Task: estimate the r2SCAN+rVV10 result for rock-salt calcium oxide.
Answer: crystallographic density Dx 3.41 g/cm³, E_compound − E_competing phases -976 meV per atom and cohesive energy per atom 5.81 eV atom⁻¹
Experiment gives it a density of 3.32 g/cm³ (theoretical density) and a cohesive energy of 1062.5 kJ/mol, or 5.506 eV per atom (298.15 K, enthalpy of atomisation at 298 K).

Task: estimate the r2SCAN+rVV10 result for a film of cubic AuZn(100) on tetragonal Cu2CdGeTe4(001).
Answer: minimum interfacial distance 2.43 Å and interfacial dipole shift -0.206 eV

Task: estimate the r2SCAN+rVV10 with HSE06 band edges result for a film of rhombohedral ZnPtF6(01-12) on cubic Si(110), fit 2.
Answer: valence band discontinuity ΔEv (positive if higher in ZnPtF6) -3.15 eV and conduction band discontinuity ΔEc (positive if higher in ZnPtF6) 0.00561 eV

Q: What does r2SCAN+rVV10 give for a film of tetragonal CuAl2(110) on hexagonal TaB2(0001), fit 3?
A: The work of separation (WoS) is 3.92 J/m², the minimum interfacial distance is 2.65 Å and the contact potential difference (CPD) is -0.461 eV.

Q: What does HSE06 with r2SCAN's spin-orbit shift give for monolayer Bi2Te2Se stacked on monolayer MoTe2 (remark: unreliable, as it has next to no gap)?
A: The computed band gap of MoTe2 is 1.37 eV.

Task: estimate the r2SCAN+rVV10 with HSE06 band edges result for a film of rhombohedral B6O(0001) on cubic Li2O(111).
Answer: valence band discontinuity ΔEv (positive if higher in B6O) -1.12 eV and conduction band discontinuity ΔEc (positive if higher in B6O) -4.98 eV

Q: What does r2SCAN+rVV10 give for P21/c Bi2O3(010) on P3121 BaZnO2(10-10)?
A: The work of separation (WoS) is 0.939 J/m², the minimum interfacial distance is 1.98 Å and the interfacial dipole shift is -0.128 eV.

Task: estimate the r2SCAN+rVV10 result for a film of cubic Nb3Pt(110) on cubic Ti2C(110).
Answer: work of separation (WoS) 5.11 J/m², minimum interfacial distance 2.11 Å and contact potential difference (CPD) -0.331 eV

Task: estimate the r2SCAN+rVV10 result for a film of rhombohedral MgCN2(01-12) on hexagonal GaN(10-10).
Answer: work of separation (WoS) 1.58 J/m², minimum interfacial distance 2.09 Å and interfacial dipole shift -0.983 eV

Q: What does r2SCAN+rVV10 give for a film of orthorhombic BaB2Se6(001) on cubic Na2Se(110)?
A: The work of separation (WoS) is 0.303 J/m², the minimum interfacial distance is 2.92 Å and the interfacial dipole shift is 0.700 eV.

Q: What does a dielectric-dependent hybrid+SOC give for the interface of SrZrO3 with BaTiO3, coherently strained to (001)-oriented SrZrO3 (remark: this method failed a lab check: barrier for electrons)?
A: The conduction band discontinuity ΔEc (positive if higher in BaTiO3) is -1.95 eV.

Task: estimate the r2SCAN+rVV10 with HSE06 band edges result for a film of orthorhombic InBr(010) on cubic ZnTe(110).
Answer: valence band discontinuity ΔEv (positive if higher in InBr) 0.229 eV and conduction band discontinuity ΔEc (positive if higher in InBr) -0.499 eV

Task: estimate the HSE06+SOC result for the interface of Ge with Si0.5625Ge0.34375Sn0.09375, coherently strained to (001)-oriented Si0.5625Ge0.34375Sn0.09375.
Answer: valence band discontinuity ΔEv (positive if higher in Ge) 0.377 eV, computed band gap of Ge 0.709 eV and computed band gap of Si0.5625Ge0.34375Sn0.09375 0.852 eV

Task: estimate the HSE06+SOC result for the interface of Ge with CdS, coherently strained to (110)-oriented MgS0.6875Se0.3125.
Answer: valence band discontinuity ΔEv (positive if higher in Ge) 1.89 eV, computed band gap of Ge 0.429 eV and computed band gap of CdS 2.08 eV
In experiments on the interface of Ge with CdS, the valence band offset is 1.75 eV (Ge's edge is the higher).

Task: estimate the r2SCAN result for Bi3Y on amorphous HfO2 (remark: a learned potential made the glass).
Answer: vacuum work function of the electrode cleaved from the insulator 3.42 eV and work of separation with slabs frozen at the interface geometry 1.46 J/m²

Q: What does r2SCAN+rVV10 give for a film of TaN(10-10) (P-6m2) on cubic TiC(100)?
A: The work of separation (WoS) is 0.960 J/m², the minimum interfacial distance is 1.44 Å and the contact potential difference (CPD) is 0.886 eV.